* Ge, substitutional yttrium, in its lowest form at each charge: HSE06 formation energy change ΔE_form at the VBM for defect charge +1 and a -1.5% hydrostatic change in cell volume 90 meV, formation energy change ΔE_form at the VBM for defect charge +1 and a +1.5% hydrostatic change in cell volume -99 meV, formation energy at -1% strain under [110] uniaxial stress relative to the unstrained crystal, charge state +1, energetically most favourable orientation, Fermi level at the valence band maximum 30 meV, formation energy at +1% strain under [110] uniaxial stress relative to the unstrained crystal, charge state +1, energetically most favourable orientation, Fermi level at the valence band maximum -62 meV
* 3C-SiC (F-43m, no. 216), substitutional boron on the carbon site, in its lowest form at each charge: HSE06 (remark: not checked against measurements) formation energy change ΔE_form at the VBM for defect charge -1 and a -1.5% hydrostatic change in cell volume 116 meV, formation energy change ΔE_form at the VBM for defect charge -1 and a +1.5% hydrostatic change in cell volume -115 meV, formation energy relative to the unstrained crystal at -2% biaxial strain in the (001) plane, most stable orientation, defect charge -1, Fermi energy at the valence band edge 116 meV, formation energy relative to the unstrained crystal at +2% biaxial strain in the (001) plane, most stable orientation, defect charge -1, Fermi energy at the valence band edge -357 meV, formation energy at -1% strain under [110] uniaxial stress relative to the unstrained crystal, charge state -1, energetically most favourable orientation, Fermi level at the valence band maximum -16 meV, formation energy at +1% strain under [110] uniaxial stress relative to the unstrained crystal, charge state -1, energetically most favourable orientation, Fermi level at the valence band maximum -94 meV
* C-type Y2O3, nitrogen–vacancy complex (N_O–Vac_O), in its lowest form at each charge: HSE06 (remark: the supercell may bias an open shell's anisotropy; not checked against measurements) hydrostatic strain-induced shift in formation energy for charge state q = 0 at ΔV/V = -1.5% 49 meV, hydrostatic strain-induced shift in formation energy for charge state q = 0 at ΔV/V = +1.5% -54 meV, change in defect formation energy at -2% biaxial strain in the (001) plane, most favorable orientation, charge state 0 28 meV, change in defect formation energy at +2% biaxial strain in the (001) plane, most favorable orientation, charge state 0 -102 meV, change in defect formation energy at -1% strain under uniaxial stress along [110] for charge state 0, most favorable orientation -7 meV, change in defect formation energy at +1% strain under uniaxial stress along [110] for charge state 0, most favorable orientation -36 meV
* WC-type TaN, tantalum vacancy defect: PBEsol (remark: not checked against measurements) change in defect formation energy at -1.5% volumetric strain under hydrostatic deformation -136 meV, change in defect formation energy at +1.5% volumetric strain under hydrostatic deformation 116 meV, ΔEf at -2% biaxial strain in the (001) plane -32 meV, ΔEf at +2% biaxial strain in the (001) plane -117 meV, formation energy change ΔE_form (uniaxial stress ∥ [100], -1% strain) 0 meV, formation energy change ΔE_form (uniaxial stress ∥ [100], +1% strain) -16 meV
* zinc-blende Si0.5Ge0.5, substitutional chromium on the silicon site, an ordered alloy, in its lowest form at each charge: HSE06 (remark: not checked against measurements) formation energy change ΔE_form at the VBM for defect charge -1 and a -1.5% hydrostatic change in cell volume 44 meV, formation energy change ΔE_form at the VBM for defect charge -1 and a +1.5% hydrostatic change in cell volume -47 meV, formation energy relative to the unstrained crystal at -2% biaxial strain in the (001) plane, most stable orientation, defect charge -1, Fermi energy at the valence band edge -191 meV, formation energy relative to the unstrained crystal at +2% biaxial strain in the (001) plane, most stable orientation, defect charge -1, Fermi energy at the valence band edge -355 meV, formation energy at -1% strain under [110] uniaxial stress relative to the unstrained crystal, charge state -1, energetically most favourable orientation, Fermi level at the valence band maximum -85 meV, formation energy at +1% strain under [110] uniaxial stress relative to the unstrained crystal, charge state -1, energetically most favourable orientation, Fermi level at the valence band maximum -130 meV
* B20 CoSi, substitutional zinc on the cobalt site: PBEsol (remark: not checked against measurements) change in defect formation energy at -1.5% volumetric strain under hydrostatic deformation 123 meV, change in defect formation energy at +1.5% volumetric strain under hydrostatic deformation -120 meV, ΔEf at -2% biaxial strain in the (001) plane 202 meV, ΔEf at +2% biaxial strain in the (001) plane -189 meV, formation energy change ΔE_form (uniaxial stress ∥ [100], -1% strain) 36 meV, formation energy change ΔE_form (uniaxial stress ∥ [100], +1% strain) -35 meV
* baddeleyite-type HfO2, oxygen–oxygen complex (O_i–O_i), in its lowest form at each charge: HSE06 (remark: not checked against measurements) formation energy change ΔE_form at the VBM for defect charge +2 and a -1.5% hydrostatic change in cell volume 166 meV, formation energy change ΔE_form at the VBM for defect charge +2 and a +1.5% hydrostatic change in cell volume -182 meV, change in defect formation energy at -2% biaxial strain in the (001) plane for charge state +2, with the Fermi level at the VBM 159 meV, change in defect formation energy at +2% biaxial strain in the (001) plane for charge state +2, with the Fermi level at the VBM -178 meV, change in defect formation energy at -1% strain under uniaxial stress along [100], charge state +2, Fermi level at the VBM 8 meV, change in defect formation energy at +1% strain under uniaxial stress along [100], charge state +2, Fermi level at the VBM -10 meV
* beta-Si3N4 (P63/m, no. 176), interstitial titanium, in its lowest form at each charge: HSE06 (remark: the supercell may bias an open shell's anisotropy; not checked against measurements) formation energy change ΔE_form at the VBM for defect charge +2 and a -1.5% hydrostatic change in cell volume 66 meV, formation energy change ΔE_form at the VBM for defect charge +2 and a +1.5% hydrostatic change in cell volume -63 meV, change in defect formation energy at -2% biaxial strain in the (001) plane for charge state +2, with the Fermi level at the VBM 238 meV, change in defect formation energy at +2% biaxial strain in the (001) plane for charge state +2, with the Fermi level at the VBM -187 meV, change in defect formation energy at -1% strain under uniaxial stress along [100], charge state +2, Fermi level at the VBM 44 meV, change in defect formation energy at +1% strain under uniaxial stress along [100], charge state +2, Fermi level at the VBM -19 meV
* beta-Ga2O3, substitutional technetium on the gallium site, in its lowest form at each charge: HSE06 (remark: the supercell may bias an open shell's anisotropy; not checked against measurements) formation energy change ΔE_form at the VBM for defect charge +2 and a -1.5% hydrostatic change in cell volume 58 meV, formation energy change ΔE_form at the VBM for defect charge +2 and a +1.5% hydrostatic change in cell volume -58 meV, change in defect formation energy at -2% biaxial strain in the (001) plane for charge state +2, with the Fermi level at the VBM 62 meV, change in defect formation energy at +2% biaxial strain in the (001) plane for charge state +2, with the Fermi level at the VBM 103 meV, change in defect formation energy at -1% strain under uniaxial stress along [100], charge state +2, Fermi level at the VBM -17 meV, change in defect formation energy at +1% strain under uniaxial stress along [100], charge state +2, Fermi level at the VBM 19 meV
* InGaZnO4 (P2/m, no. 10), lithium–tungsten complex (Li_Zn–W_In), with its cations ordered, in its lowest form at each charge: HSE06 (remark: not checked against measurements) formation energy change ΔE_form at the VBM for defect charge +2 and a -1.5% hydrostatic change in cell volume 79 meV, formation energy change ΔE_form at the VBM for defect charge +2 and a +1.5% hydrostatic change in cell volume -95 meV, change in defect formation energy at -2% biaxial strain in the (001) plane for charge state +2, with the Fermi level at the VBM -490 meV, change in defect formation energy at -1% strain under uniaxial stress along [100], charge state +2, Fermi level at the VBM -2 meV, change in defect formation energy at +1% strain under uniaxial stress along [100], charge state +2, Fermi level at the VBM -14 meV
* low quartz (SiO2), arsenic–nitrogen complex (As_Si–N_O), in its lowest form at each charge: HSE06 (remark: the supercell may bias an open shell's anisotropy; not checked against measurements) formation energy change ΔE_form at the VBM for defect charge +1 and a -1.5% hydrostatic change in cell volume -17 meV, formation energy change ΔE_form at the VBM for defect charge +1 and a +1.5% hydrostatic change in cell volume 23 meV, change in defect formation energy at -2% biaxial strain in the (001) plane for charge state +1, with the Fermi level at the VBM -53 meV, change in defect formation energy at +2% biaxial strain in the (001) plane for charge state +1, with the Fermi level at the VBM 82 meV, formation energy at -1% strain under [100] uniaxial stress relative to the unstrained crystal, charge state +1, energetically most favourable orientation, Fermi level at the valence band maximum -26 meV, formation energy at +1% strain under [100] uniaxial stress relative to the unstrained crystal, charge state +1, energetically most favourable orientation, Fermi level at the valence band maximum 19 meV
* rock-salt TaC (Fm-3m), Cl on C's site: PBEsol (remark: not checked against measurements) change in defect formation energy at -1.5% volumetric strain under hydrostatic deformation 356 meV, change in defect formation energy at +1.5% volumetric strain under hydrostatic deformation -355 meV, ΔEf at -2% biaxial strain in the (001) plane 814 meV, ΔEf at +2% biaxial strain in the (001) plane -772 meV, formation energy change ΔE_form (uniaxial stress ∥ [100], -1% strain) 176 meV, formation energy change ΔE_form (uniaxial stress ∥ [100], +1% strain) -168 meV
* AlN, oxygen–zinc complex (O_N–Zn_Al), in its lowest form at each charge: HSE06 (remark: not checked against measurements) hydrostatic strain-induced shift in formation energy for charge state q = 0 at ΔV/V = -1.5% 55 meV, hydrostatic strain-induced shift in formation energy for charge state q = 0 at ΔV/V = +1.5% -56 meV, strain-induced shift in formation energy under -2% in-plane biaxial strain on (001), charge state q = 0 90 meV, strain-induced shift in formation energy under +2% in-plane biaxial strain on (001), charge state q = 0 -124 meV, change in defect formation energy at -1% strain under uniaxial stress along [100] for charge state 0, most favorable orientation 11 meV, change in defect formation energy at +1% strain under uniaxial stress along [100] for charge state 0, most favorable orientation -24 meV
* ZnO, nitrogen–nitrogen complex (N_O–N_O), in its lowest form at each charge: HSE06 (remark: not checked against measurements) formation energy change ΔE_form at the VBM for defect charge -1 and a -1.5% hydrostatic change in cell volume 10 meV, formation energy change ΔE_form at the VBM for defect charge -1 and a +1.5% hydrostatic change in cell volume -12 meV, change in defect formation energy at -2% biaxial strain in the (001) plane for charge state -1, with the Fermi level at the VBM 48 meV, change in defect formation energy at +2% biaxial strain in the (001) plane for charge state -1, with the Fermi level at the VBM -52 meV, formation energy at -1% strain under [100] uniaxial stress relative to the unstrained crystal, charge state -1, energetically most favourable orientation, Fermi level at the valence band maximum -13 meV, formation energy at +1% strain under [100] uniaxial stress relative to the unstrained crystal, charge state -1, energetically most favourable orientation, Fermi level at the valence band maximum -29 meV
* hcp Co (P63/mmc, no. 194), substitutional nickel: RPBE (remark: this method missed its lab check) change in defect formation energy at -1.5% volumetric strain under hydrostatic deformation 1 meV, change in defect formation energy at +1.5% volumetric strain under hydrostatic deformation -1 meV, ΔEf at -2% biaxial strain in the (001) plane 7 meV, ΔEf at +2% biaxial strain in the (001) plane -11 meV, formation energy change ΔE_form (uniaxial stress ∥ [100], -1% strain) 2 meV, formation energy change ΔE_form (uniaxial stress ∥ [100], +1% strain) -1 meV
* Si, substitutional thallium, in its lowest form at each charge: HSE06 hydrostatic strain-induced shift in formation energy for charge state q = 0 at ΔV/V = -1.5% 117 meV, hydrostatic strain-induced shift in formation energy for charge state q = 0 at ΔV/V = +1.5% -115 meV, change in defect formation energy at -2% biaxial strain in the (001) plane, most favorable orientation, charge state 0 118 meV, change in defect formation energy at +2% biaxial strain in the (001) plane, most favorable orientation, charge state 0 -268 meV, change in defect formation energy at -1% strain under uniaxial stress along [110] for charge state 0, most favorable orientation -1 meV, change in defect formation energy at +1% strain under uniaxial stress along [110] for charge state 0, most favorable orientation -71 meV